Computed values

CCSD(T)//ωB97X-D3(BJ) predicts that the gas-phase dissociative ionization e⁻ + SnMe2(OMe) → SnMe(OMe)⁺ + CH3 + 2 e⁻ (remark: not checked against measurements) has a thermochemical threshold energy at 0 K of 9.35 eV.
r2SCAN+rVV10 gives the reaction Al (adatom) + Ga (top layer) → Al (top layer) + Ga (adatom) (incorporation of an adatom) on clean (10-10) surface of GaN (1.32 nm² supercell) a mean length of the Al atom's bonds to the host (as an adatom) of 2.67 Å and a mean length of the Al atom's bonds to the host (in the top layer) of 1.82 Å.
r2SCAN+rVV10 predicts that Cl on freestanding ML-WSe2 (at an adsorbate coverage of 0.66 per square nanometre) has a shortest bond from adsorbate Cl to surface Se of 2.57 Å.
r²SCAN gives Ag at the Cu(111)/3C-SiC(111) coincidence interface with Si-terminated SiC (solute replacing Cu, d = 1.2 Å from the interface plane, solute density 1/0.72 nm⁻², coincidence cell 13:9, twist 13.9°, ε(SiC) = -1.4%, -1.4%) (remark: not checked against measurements; an idealized interface, with no sites tried inside the SiC) a segregation energy from a substitutional site in bulk Cu (negative if bound) of -0.05 eV.
r2SCAN-D4/SMD//B3LYP-D4 with no outer waters and a literature proton hydration energy gives C3H5N2⁺ = C3H4N2 + H⁺ in aqueous solution (ligand, in any protonation state: imidazole) (remark: the same calculation in ωB97M-V/SMD missed its lab check; the method's mean absolute error on like measurements is 3.4 log units) a pKa at 25 °C of 5.9.
RPBE//r2SCAN+rVV10 gives the etch step (*Si)SiCl3 → *SiCl + SiCl2(g) (SiCl2 leaving; once the site has reacted with 2 HCl) on Cl-terminated Si(100)-(2×1), one Cl per dimer atom (1.18 nm² supercell) (remark: r2SCAN+rVV10 missed its lab check on desorption; includes the strain of a crowded layer) a reaction energy (to the separated products) of -0.22 eV and a desorption energy of the gaseous product of -0.31 eV.
HSE06+rVV10 on r2SCAN+rVV10 geometries predicts that one Ag atom on free-standing monolayer h-BN with a four-atom hole (one N and its three neighbours) whose 6 rim atoms each carry one H (remark: the same calculation in r2SCAN+rVV10 missed its lab check) has a binding energy (at its deepest site, against the free atom, positive if bound) of 0.23 eV, an energy relative to the free atom (at the transition state for passing through) of 1.08 eV, an energy relative to an adatom on the pristine sheet (at its deepest site) of -0.05 eV and an energy relative to an adatom on the pristine sheet (at the transition state for passing through) of 1.26 eV.
PBEsol ΔSCF on r2SCAN geometries gives the silicon-vacancy pair (SiHf–VO) in monoclinic HfO2 (charge -2, on the O site with 3 Hf at 2.04 to 2.14 Å, atom: Hf with 6 O at 2.04 to 2.27 Å and 1 Si at 2.81 Å, 2.2 Å from the defect) (remark: such values missed their lab check, which had only other elements; the frozen core may make Hf's shifts 10 to 20% too large; less sure, as charge may have moved towards the hole) a core-level Hf 4f binding-energy shift (relative to the perfect crystal) of -1.21 eV.
r²SCAN gives the silver-sulfur pair (AgZn–SO) in zincite (ZnO) (q = +3) (remark: such values missed their lab check, which had only other elements) an initial-state Zn 2p binding-energy shift from the perfect crystal (one atom 3.0 Å from the defect's centre, the lower in value of 2 sorts there) of 2.11 eV, an initial-state Zn 2p binding-energy shift from the perfect crystal (one atom 3.0 Å from the defect's centre, the higher in value of 2 sorts there) of 2.33 eV, an initial-state Zn 2p binding-energy shift from the perfect crystal (one atom 3.1 Å from the defect's centre) of 2.04 eV, an initial-state Zn 2p binding-energy shift from the perfect crystal (one atom 3.2 Å from the defect's centre) of 1.80 eV, an initial-state Zn 2p binding-energy shift from the perfect crystal (one atom 3.4 Å from the defect's centre) of 1.57 eV and an initial-state Zn 2p binding-energy shift from the perfect crystal (one atom 3.5 Å from the defect's centre, the lower in value of 2 sorts there) of 0.91 eV.
PBE0-D3(BJ)//ωB97X-D3(BJ) gives the splitting of a free ZrOF molecule into neutral ZrO and F fragments (remark: not checked against measurements; a ground state's spin is unsure) a bond dissociation energy at 0 K of 6.27 eV.
RPBE//rev-vdW-DF2 predicts that the reaction SiH3N(CH3)2* → SiH2N(CH3)2* + H* on Si/Ti-terminated C54-TiSi2(131) (axes a < b < c) (remark: the top lies below the separated reactants or products) has an activation barrier from the adsorbed reactant of -0.01 eV and an energy of the transition state relative to the gas-phase reactant of -0.64 eV.
r2SCAN+rVV10 predicts that the band of the antisymmetric N-H stretch of NH2 bonded to Mo (one mode per cell) at the reacting site after the step N-MoCl4* + NH3 → N-MoCl3(NH2)* + HCl (earlier: MoCl5 binds at N-H and loses Cl as HCl; one surface proton had also moved) on β-Si3N4(0001) with 6.0 NH2 and 6.0 NH per nm² (1.5 nm² cell) (remark: not checked against measurements; the product may have lower forms) has an infrared intensity (per cell, field normal to the surface) of 0.0 km/mol.
ωB97M-V/SMD//B3LYP-D4 predicts that the third transition state in the aqueous cleavage of the Si-H bond of Si(OSiH3)2(SiH3)-H (a cluster model of silicon's native oxide) by HF2⁻ (3 further explicit waters, etchant at 1 mol/L, associative path; at this point: Si-H breaks and H transfer) has a Si-H Wiberg bond order (bond to the leaving group) of 0.18, an intrinsic atomic orbital charge on the central Si of 1.48 e and an intrinsic atomic orbital charge on the leaving H of -0.32 e.
r2SCAN+rVV10 gives a surface N atom (bonded to 5 Ti, and to Hf of the adsorbate; 0.3 Å above the adsorbate-free surface's top heavy atom) beside intact adsorbed HfCp(NMe2)3 on clean TiN(100) (surface concentration Γ = 0.86 nm⁻²) a shortest bond length N-Ti of 2.16 Å, a longest bond length N-Ti of 2.30 Å and a bond length N-Hf (to the adsorbate) of 2.31 Å.
r2SCAN+rVV10 predicts that an inhibitor layer of trimethoxy(phenyl)silane (bound by SiPh(OMe)3 → SiC9H13O3* + ½ H2) on bare Mo(110) (1.54 nm² cell) (remark: this method missed its lab check on layers' densities and losses) has a reaction energy per added molecule (from 0 to 0.7 per nm²) of -4.38 eV, a reaction energy per added molecule (from 0.7 to 1.3 per nm²) of -4.01 eV and a reaction energy per added molecule (from 1.3 to 2 per nm²) of -1.07 eV.
optB88-vdW//rev-vdW-DF2 gives cyclo[C(CHC)CHCHCHCH] adsorbed on Ru(0001) precovered with 3.9 O per nm² (supercell area of 1.02 nm²) (remark: the same calculation in rev-vdW-DF2 missed its lab check on clean surfaces; the layer rearranges into a higher form than its reference, and a lower one may exist) a formation energy (against CH4(g) and H2(g)) of 6.44 eV and a change in adsorption energy from the clean surface (positive if weaker) of 0.66 eV.